Computed values

## Nb5Ge3C in P6_3/mcm, no. 193, (11-22) face
DFT-r2SCAN results
surface energy: 2.00 J/m2